First-principles data

ScGe in Cmcm, As substituting for Ge, 12.5% As by DFT (LDA) => density of states within about 0.4 eV of the Fermi level 0.497 states/eV per atom
TiS2I2 in C2/m, sheet, 3 layers by r2SCAN+D3(BJ) => electron affinity 5.09 eV